According to r2SCAN+rVV10, La4SnPSe2 (space group P2/m, No. 10) has a mean Bader basin volume (La) of 23.8 Å³, a mean Bader basin volume (Sn) of 41.1 Å³, a mean Bader basin volume (P) of 34.3 Å³ and a mean Bader basin volume (Se) of 34.8 Å³.
According to r²SCAN, BaAg3F12 (space group R-3c, No. 167) has an electrons per atom (filled shells, Ag 4d) of 8.8, a band centre from the Fermi level (filled shells, Ag 4d) of -3.16 eV, an electrons per atom (filled shells, Ba 5p) of 6.0, a band centre from the Fermi level (filled shells, Ba 5p) of -8.77 eV, an electrons per atom (filled shells, F 2p) of 5.5 and a band centre from the Fermi level (filled shells, F 2p) of -1.91 eV.
At the r2SCAN+U level, GeVO4 (space group Cmmm, No. 65) shows a bulk modulus of 262 GPa.
At the r2SCAN+rVV10 level, SrGdAuTe3 (space group Cmcm) shows a hole mass (along a) of 0.19 m_e, a hole mass (along c) of 0.89 m_e and a hole mass (along b) of 1.2 m_e.
At the r²SCAN level, HoCd2 (space group P6/mmm) shows a bulk modulus of 64 GPa.
According to HSE, C6ON4 (space group P21/c) has a calculated least direct gap of 5.80 eV and a calculated band gap with spin-orbit coupling of 5.80 eV.
At the r²SCAN level, Ni2SnS3 (space group P-3m1, No. 164) shows a mean Bader basin volume (Ni) of 11.0 Å³, a mean Bader basin volume (Sn) of 20.5 Å³ and a mean Bader basin volume (S) of 20.7 Å³.
At the r²SCAN level, Pd4Pt2Sn (space group C2/m) shows a mean Bader charge (Pd) of -0.12 e, a mean Bader charge (Pt) of -0.26 e and a mean Bader charge (Sn) of 0.98 e.
At the r²SCAN level, RuRhCuGe (space group F-43m, No. 216) shows a colour CIELAB (L*) of 76, a colour CIELAB (a*) of -1, a colour CIELAB (b*) of 2 and a colour CIELAB (C*) of 2.
According to r2SCAN+rVV10, WMoSe3S (space group P-6m2, No. 187) has a hole mass (in the ab plane) of 0.79 m_e and a hole mass (along c) of 1.3 m_e.
At the r²SCAN level, Ti5CrRu4 (space group P4/mmm, No. 123) shows an interband ε2 (0.5 eV) of 41, an interband ε2 (0.75 eV) of 25, an interband ε2 (1 eV) of 18, an interband ε2 (1.25 eV) of 18, an interband ε2 (1.5 eV) of 20 and an interband ε2 (2 eV) of 36.
According to r²SCAN, Pt5Cu (space group Cmmm, No. 65) has an interband ε2 (0.5 eV) of 153, an interband ε2 (0.75 eV) of 108, an interband ε2 (1 eV) of 81, an interband ε2 (1.25 eV) of 52, an interband ε2 (1.5 eV) of 35 and an interband ε2 (2 eV) of 22.
At the r2SCAN+rVV10 shifted to the HSE06 gap level, NaAuI2 (space group R-3m, No. 166) shows a refractive index at 589 nm (across c) of 1.82 and a refractive index at 589 nm (along c) of 2.26.
At the r2SCAN+rVV10 level, Sn2SbSe (space group P4/mmm, No. 123) shows a mean Bader basin volume (Sn) of 24.4 Å³, a mean Bader basin volume (Sb) of 31.3 Å³ and a mean Bader basin volume (Se) of 30.0 Å³.
At the r²SCAN level, DyV6Sn6 (space group P6/mmm, No. 191) shows a plasma frequency of 1.91 eV, a rms Fermi velocity of 3.05 ×10⁵ m/s, a resistivity times mean free path of 44.3 ×10⁻¹⁶ Ω m², a lowest plasma frequency of 1.63 eV, a highest plasma frequency of 2.04 eV and a resistivity times mean free path along best axis of 39.9 ×10⁻¹⁶ Ω m².
At the r²SCAN level, W3Cr (space group Fm-3m, No. 225) shows a shear modulus of 150 GPa, a Young's modulus of 384 GPa, a Poisson ratio of 0.28, a density of 16.8 g/cm³, a hydrostatic bulk modulus of 295 GPa and a universal anisotropy index of 0.12.
At the r²SCAN level, Zr6Ir5Cu (space group Immm) shows a states at Fermi level with spin-orbit coupling of 0.83 per eV per atom and a cohesive energy with spin-orbit coupling of 6.54 eV/atom.
At the r²SCAN level, Sc3Zr3MnTe2 (space group P-62m) shows a formation energy of -0.56 eV/atom.
According to r²SCAN, Li3NdBi2 (space group P-3m1, No. 164) has a bulk modulus of 40 GPa.
At the r²SCAN level, BaPd12Si6 (space group R-3m, No. 166) shows a mean Bader basin volume (Ba) of 26.4 Å³, a mean Bader basin volume (Pd) of 18.0 Å³ and a mean Bader basin volume (Si) of 11.6 Å³.
According to r²SCAN, Ba3Ca3Ag4 (space group Amm2, No. 38) has a states at the Fermi level of 0.79 per eV per atom.
At the r2SCAN+rVV10 level, C12H13O9Rb (space group P-1, No. 2) shows an elastic constant (C24) of 3.1 GPa, an elastic constant (C25) of -1.8 GPa, an elastic constant (C26) of -15.2 GPa, an elastic constant (C34) of -1.5 GPa, an elastic constant (C35) of 2.4 GPa and an elastic constant (C36) of -1.3 GPa.
At the r²SCAN level, ErGa (space group Cmcm, No. 63) shows a bulk modulus of 77 GPa.
According to r²SCAN, zirconium disilicide (space group Cmmm, No. 65) has a unscreened plasma energy of free electrons of 3.73 eV, a least unscreened plasma energy over polarisations of 2.73 eV, a lowest plasmon of 18.26 eV, a sunlight absorbed by an opaque piece of 44 %, a daylight through a 10 nm film of 20 % and a width of hyperbolic range of 0.00 eV.